Calculated properties

InSbGeTe₄, freestanding sheet by DFT-LDA (remark: doubtful) => ionization potential (IP) 5.0 eV
Sb₂SeS₂, freestanding sheet by LAK => ionization potential (IP) 5.5 eV
Sn₂SeTe, freestanding sheet, -1% biaxial strain in its plane by vdW-DF3-opt2 => ionization potential (IP) 4.3 eV
Zr₂S₃Se, freestanding sheet by DFT (r2SCAN) => ionization potential (IP) 6.5 eV
ScGeBiTe4, sheet, +1% biaxial strain in its plane by mTASK (remark: doubtful) => ionization potential (IP) 6.1 eV
Mo2S2SeTe, sheet, +1.6% biaxial strain in its plane by DFT (r2SCAN) (remark: doubtful) => ionization potential (IP) 5.8 eV
Ge2SeTe, sheet, +3% uniaxial strain along a shortest lattice vector, other dimensions held by DFT (PBEsol) (remark: doubtful) => ionization potential (IP) 4.5 eV
In₃GaTe₄ (indium gallium telluride), freestanding sheet by DFT (r2SCAN) (remark: doubtful) => ionization potential (IP) 5.6 eV
ZrS₂ (zirconium sulfide), freestanding sheet by DFT (r2SCAN) => ionization potential (IP) 6.8 eV
CoI₂ (cobalt iodide), freestanding sheet by hybrid DFT (HSE06) (remark: doubtful: this k-mesh is coarse for a metal) => ionization potential (IP) 6.6 eV
W₂S₃Te, freestanding sheet by WC (remark: doubtful) => ionization potential (IP) 5.8 eV
PbI₂ (lead iodide), freestanding sheet, +0.5% biaxial strain in its plane by DFT (PBEsol) => ionization potential (IP) 6.3 eV
Hf₄ZrSe₁₀ (hafnium zirconium selenide), freestanding sheet by DFT (r2SCAN) => ionization potential (IP) 6.0 eV
WMoO₆ (tungsten molybdenum oxide), freestanding sheet, +1.6% biaxial strain in its plane by TASK (remark: doubtful) => ionization potential (IP) 8.8 eV
ScSbSe₃, freestanding sheet, +1.6% biaxial strain in its plane by LAK (remark: doubtful) => ionization potential (IP) 6.7 eV
CeNI, freestanding sheet by DFT (r2SCAN) => ionization potential (IP) 6.4 eV
PbFI, freestanding sheet, +1% uniaxial strain in its plane, at right angles to a shortest lattice vector by rMS-RPBEl => ionization potential (IP) 6.5 eV
WMoS₃Te, freestanding sheet, +3.2% biaxial strain in its plane by HSE06@PBE (remark: doubtful) => ionization potential (IP) 5.8 eV
CrOCl, freestanding sheet by PBEsol+U => ionization potential (IP) 6.9 eV
USbAsO₆, freestanding sheet, +2% biaxial strain in its plane by hybrid DFT (HSE06) (remark: doubtful) => ionization potential (IP) 7.0 eV
As₄S₃Te₃, freestanding sheet, -3% biaxial strain in its plane by DFT-LDA (remark: doubtful) => ionization potential (IP) 5.5 eV
SnS₂ (tin sulfide), freestanding sheet by hybrid DFT (HSE06) => ionization potential (IP) 7.4 eV
Pb4Se3Te, sheet by HSEsol (remark: doubtful) => ionization potential (IP) 4.6 eV
Na₂BrI, freestanding sheet by HSEsol (remark: doubtful) => ionization potential (IP) 7.0 eV